[r²SCAN+SOC] lanthanum iridium zinc germanide (La₂Ir₄ZnGe₃) (No. 115), neutral Ir vacancy (V_Ir) (site 1 of 3), 30-atom cell, from the pure elements (remark: doubtful: it includes the strain energy of another functional's geometry): defect formation enthalpy ΔHf = 1.54 eV
[r²SCAN] intermetallic Ti₆Pt₇Al₁₆ (No. 225), Co-for-Pt substitution (Co_Pt) (site 1 of 2), 1 in 7: a-axis lattice constant = 12.08 angstrom, average distance from the impurity site to the 8 nearest atoms = 2.425 angstrom, relative change in volume per atom = -1.911 %
[HSE03] TiTa2C2 (C2/c), N substituting for C, 1 in 12: DOS within ~0.4 eV of EF = 0.425 states/eV per atom
[HSE06] ordered PbSn₂S₁.₅Se₁.₅ (No. 10), (110) surface plane, 7.2 Å film: theoretical energy gap = 0.93 eV
[r²SCAN] magnesium vanadium hafnium oxide (MgV₂HfO₆) (No. 146), neutral Mg vacancy (Vac_Mg), 40-atom cell: net spin magnetisation per cell = 14 μ_B, largest local magnetic moment (spin contribution) = 1.639 μ_B
[r²SCAN] ScMnRh2 (Fm-3m), (110) surface, 6.5 Å film: surface energy γ = 1.90 J m-2
[rev-vdW-DF2] BaBi3 (Pm-3m), (111) surface, 11.7 Å film: work function φ = 3.39 eV
[LDA] chalcopyrite silver aluminum ditelluride, Ge-for-Te substitution (Ge_Te), 1 in 16 (remark: doubtful: it includes the strain energy of another functional's geometry): ΔE_sub = 1.92 eV
[optPBE-vdW] intermetallic Pt₃Cu₇ (No. 12), (010) surface plane, 7.5 Å film: work function φ = 5.14 eV
[HISS] Bi₂KSbO₆ (No. 146): theoretical max. energy gap near EF = 4.527 eV, theoretical energy of the lowest unoccupied state relative to the highest occupied state = 4.527 eV
[PBEsol] intermetallic Y₂ZnAl (No. 38), neutral Zn vacancy (V_Zn), 24-atom cell: DOS within ~0.4 eV of EF = 1.050 states/eV per atom
[r²SCAN] rubidium potassium niobium oxide (Rb₂KNb₃O₉) (No. 156): mean atomic volume = 13.5 Å³ per atom
[r²SCAN] intermetallic PtAuBi₂ (No. 166): a-axis lattice constant = 4.044 angstrom, lattice constant c = 20.78 angstrom, theoretical density = 13.71 g/cm³, average nearest-neighbour interatomic distance = 2.861 angstrom, minimum interatomic distance = 2.812 angstrom
[r²SCAN] barium indium germanide (BaInGe) (No. 156), neutral C interstitial defect (Cᵢ), 27-atom cell, from the pure elements: defect formation enthalpy ΔHf = 2.95 eV
[PET-MAD-S 1.6 (machine-learned potential)] intermetallic NbVRu₂ (No. 123): mean atomic volume = 14.7 Å³ per atom
[r²SCAN] Mg3Y3Au2Al (P-62m), neutral Mg vacancy, 27-atom cell, from the pure elements (remark: doubtful): defect formation enthalpy ΔHf = 0.48 eV
[MS-PBEl] intermetallic Ta₅Ru (No. 123), (110) surface plane, 6.8 Å film (remark: doubtful: it includes the strain energy of another functional's geometry): surface energy γ = 2.76 J m-2
[MACE-MPA-0 (machine-learned potential)] intermetallic La₉AlSn₂ (No. 123), Sb-for-Sn substitution (Sb_Sn), 1 in 4: ΔE_sub = -0.53 eV
[GAM] PdNiSn, (010) film, about 9 Å thick (on the ordered crystal's own axes), with Au for the outermost Pd: DOS within ~0.2 eV of EF = 0.464 states/eV per atom
[r²SCAN] intermetallic IrCo₆Pt (No. 187), neutral N interstitial defect (Nᵢ), 24-atom cell, from the pure elements: defect formation enthalpy ΔHf = 0.74 eV
[HSE12] Ni₂TbB₂C (No. 139), (100) surface plane, 7.0 Å film (remark: doubtful: it includes the strain energy of another functional's geometry): surface energy γ = 2.30 J m-2
[TM] palladium bismuth arsenide (Pd₄BiAs₃) (No. 44), (010) surface plane, 18.0 Å film (remark: doubtful: it includes the strain energy of another functional's geometry): surface energy γ = 1.29 J m-2
[HSE06] beryllium dihydride (No. 122): theoretical max. energy gap near EF = 5.854 eV, theoretical energy of the lowest unoccupied state relative to the highest occupied state = 5.854 eV
[rVV10] NpO2F2 (R-3m), sheet, 2 layers: largest local magnetic moment (spin contribution) = 0.784 μ_B